Within DFT (LDA), the (100) surface of Cd3Zn3S4Se2 (space group C2) (12.1 Å film) is found to have an ionization potential of 5.9 eV.
BaMnCO3F2 (space group P6_3/m, #176) was studied in r2SCAN+rVV10, where its largest spin moment on one atom equals 4.301 μB.
A (100) slab of lead iron tantalate (Pb2FeTaO6) (space group I4/m, #87) (8.4 Å thick) was studied in rMS-RPBEl (remark: not the ground state; doubtful: it includes the strain energy of another functional's geometry), where its surface energy equals 0.7 J/m².
Within DFT-PBEsol, Mg2HgZnSe3S (space group Cm, #8) is found to have a density of 4.873 g/cm³, a mean distance to the nearest neighbour of 2.435 Å, a lattice constant a of 8.285 Å, a lattice constant b of 8.316 Å, a lattice constant c of 7.091 Å and a β of the conventional cell of 125.5 °.
Within r2SCAN+rVV10, a cadmium atom occupying a copper lattice site (Cd_Cu) in Rb2CuTaSe4 (space group P-1, #2) (1 of 4 replaced) is found to have a net spin moment of the cell of 1 μB and a largest spin moment on one atom of 0.236 μB.
Within DFT-PBEsol, a (100) slab of ScRh2Si2 (space group I4/mmm, #139) (3.9 Å thick) is found to have a density of states within about 0.2 eV of the Fermi level of 0.745 states/eV per atom.
BaSn2Te3 (space group Pmc21) was studied in DFT-r2SCAN, where its mean electron effective mass equals 0.23 electron masses.
Bi substituting for Te (next to 3 Cd and 1 Hg) in Cd5HgSe4Te2 (space group Cm) (1 in 6) was studied in PET-MAD-S 1.6 (machine-learned potential), where its substitution energy equals 1.8 eV.
Within DFT-PBEsol, the (110) surface of Sc5RuAl4 (space group P4/mmm) (9.3 Å film) is found to have a density of states within about 0.2 eV of the Fermi level of 0.640 states/eV per atom.
Within SCAN+rVV10, Hf substituting for Ti in Gd2Ti2O7 (space group Fd-3m) (1 in 8) (remark: doubtful: the cells may differ in a second way, such as a distortion that only some of them made, so their differences needn't come from the stated change) is found to have a computed widest gap near the Fermi level of 3.346 eV and a computed gap between filled and empty levels of 3.346 eV. As measured, undoped Gd2Ti2O7 (cubic pyrochlore, Fd-3m) has a band gap of 3.5 eV.
Ta2NiRh3 (space group C2, #5) was studied in MACE-MPA-0 (machine-learned potential) (remark: doubtful: the cell and its end members may not have kept one structure), where its energy of mixing from TaRh2 and TaNi2 in the Immm structure equals -0.731 meV/atom.
Within HSE12, a (010) slab of Ta2Se3 (space group P2_1/m, #11) (5.0 Å thick) is found to have a computed smallest direct gap of 1.195 eV.
Within DFT-r2SCAN, a phosphorus atom occupying a sulfur lattice site (P_S) in Ti3S (space group Cmcm, #63) (1 of 6 replaced) is found to have a density of states within about 0.4 eV of the Fermi level of 0.734 states/eV per atom.
Within HSE06+D3(BJ), a neutral sulfur monovacancy (V_S) (site 4 of 5) in Hf2Ti2S5Se3 (space group Pm, #6) (periodic cell with 24 atoms) is found to have a computed widest gap near the Fermi level of 0.821 eV and a computed gap between filled and empty levels of 0.000 eV.
A (010) slab of CoIn2 (space group Fddd, #70) (9.4 Å thick) was studied in DFT-HSE06, where its net magnetic moment equals 0.5 μB per atom.
TiPt8 (space group I4/mmm, #139) was studied in rev-vdW-DF2, where its density of states within about 0.4 eV of the Fermi level equals 0.839 states/eV per atom.
Within DFT (LDA), a (001) film of Au2Al (about 11 Å thick, with Ag for the outermost Au) is found to have a work function of 4.4 eV.
Within HISS, Ag2HgSnS3Te (space group Cm, #8) is found to have a computed smallest direct gap of 1.074 eV.
TaNbMoMn (space group F-43m, #216) was studied in DFT-r2SCAN, where its lattice constant a equals 6.279 Å, its density equals 11.40 g/cm³, its mean distance to the nearest neighbour equals 2.719 Å and its shortest distance between two atoms equals 2.719 Å.
Eu3B2O6 (space group R-3c, #167) was studied in PBE0, where its computed widest gap near the Fermi level equals 3.175 eV, its computed gap between filled and empty levels equals 3.175 eV and its largest spin moment on one atom equals 6.834 μB.
Within HISS, a film, in (110) orientation, of V2MoPd (thickness of about 11 Å, with substitution of the outermost Pd by Pt) is found to have a computed band gap of 0.0 eV.
Ba2SrMgSi2 (space group Pmc2_1, #26) was studied in GW (G0W0 from r2SCAN), where its computed band gap equals 0.5 eV.
The (100) surface of InAl2As2Sb (space group I-4m2) (10.6 Å film) was studied in DFT-r2SCAN, where its ionization potential equals 5.1 eV.
Within PBEsol+SOC, a strontium atom occupying a lanthanum lattice site (Sr_La) (site 1 of 2) in La4MnOSe6 (space group P6_3mc, #186) (1 of 8 replaced) is found to have a net spin moment of the cell of 9.013 μB, a largest spin moment on one atom of 4.118 μB and a largest orbital moment on one atom, in size of 0.026 μB.
A (001) slab of WPd12 (space group Im-3, #204) (11.0 Å thick) was studied in DFT-PBEsol, where its surface energy equals 2.0 J/m².
Within DFT-PBEsol, BaVAsO6 (space group P312, #149) is found to have an elastic Debye temperature of 406.5 K.
Ca3ZrPd4 (space group P4/mmm) was studied in DFT-HSE06 (remark: doubtful: it includes the strain energy of another functional's geometry), where its formation energy equals -0.8 eV per atom.
Within HSE12s, a neutral Zn vacancy (next to 12 Ni and 4 Zn) in ZrNi8Zn3 (space group P3m1) (36-atom cell) is found to have a density of states within about 0.4 eV of the Fermi level of 0.566 states/eV per atom.
Within DD-RSH-CAM, a strontium atom occupying a barium lattice site (Sr_Ba) in scheelite-type barium molybdate (space group I4_1/a, #88) (25% Sr-doped) is found to have a computed widest gap near the Fermi level of 7.542 eV and a computed gap between filled and empty levels of 7.542 eV. Experiment gives undoped BaMoO4 (scheelite, I41/a) an optical gap of 4.47 eV (powder, ball-milled 30 min at 850 rpm, crystallite size 27 nm, UV-Vis absorption).
Within PET-OMat-S (machine-learned potential), a (001) slab of Ti2NbCo3 (space group Imma, #74) (11.7 Å thick) is found to have a surface energy of 2.1 J/m².
Within DFT-HSE06, a (001) slab of MgPd2 (space group Pnma, #62) (8.1 Å thick) is found to have a computed band gap of 0.0 eV.
Within DFT-HSE06, a neutral manganese monovacancy (V_Mn) (site 1 of 3) in Nb6Mn5Ru (space group Immm, #71) (periodic cell with 24 atoms) is found to have a density of states within about 0.4 eV of the Fermi level of 0.342 states/eV per atom.